DFT results

compound	space group	case	theory	remark	result
FeCaO2	P4/mmm, no. 123	-	PBEsol	-	N(E) within ~0.2 eV of EF 0.445 states/eV per atom; mean Fermi speed 3.858 10⁵ m/s; spin polarisation of the electronic states near the Fermi level -55.73 %; maximum local spin moment 2.478 μB
MgTaCo2	P4/mmm	+1.6% biaxial strain in the (001) plane	HSE06	-	N(E) within ~0.2 eV of EF 0.364 states/eV per atom; spin polarisation of the electronic states near the Fermi level -18.40 %; maximum local spin moment 1.629 μB
CoGe2Al6	P-62m, no. 189	-	SCAN	-	N(E) within ~0.2 eV of EF 0.226 states/eV per atom
L12 TaRh3	Pm-3m	+2.25% shear strain between [110] and [001]	r2SCAN	-	N(E) within ~0.2 eV of EF 0.488 states/eV per atom; mean Fermi speed 5.588 10⁵ m/s; E_strained − E_unstrained 4.700 meV/atom; shear stress σs 4.639 GPa
CoIrMoW	Pmmm, no. 47	+2.4% biaxial strain in the (001) plane, other dimensions held	r2SCAN	-	N(E) within ~0.2 eV of EF 0.521 states/eV per atom; mean Fermi speed 6.009 10⁵ m/s; E_strained − E_unstrained 33.97 meV/atom; average of the two in-plane principal stresses (tension taken as positive) 15.47 GPa
SnCoMg2	P63/mmc, no. 194	-1% uniaxial strain along [11-20]	v2-sregTM	-	N(E) within ~0.2 eV of EF 0.558 states/eV per atom
La3MgO	Pm-3m, no. 221	-	PBEsol+SOC	doubtful	N(E) within ~0.2 eV of EF 0.734 states/eV per atom
Ti3WPd2	Cmmm	-	WC	-	N(E) within ~0.2 eV of EF 0.963 states/eV per atom
GaAgSc	P-6m2, no. 187	-	AM05	-	N(E) within ~0.2 eV of EF 0.717 states/eV per atom; mean Fermi speed 4.297 10⁵ m/s
YC	Cmcm, no. 63	-	PBEsol	-	N(E) within ~0.2 eV of EF 0.431 states/eV per atom; mean Fermi speed 4.794 10⁵ m/s; ħω_p (directional average) 4.705 eV; product of resistivity and electron mean free path, averaged over directions 13.45 10⁻¹⁶ Ω m²
ordered Mo2Sn0.5Ge0.5C	P-6m2, no. 187	on the lattice of Mo4AlGeC2	optPBE-vdW	-	N(E) within ~0.2 eV of EF 0.592 states/eV per atom
ZrPdAuSn	F-43m	on the lattice of ZrPdCuSn	PBEsol	-	N(E) within ~0.2 eV of EF 0.352 states/eV per atom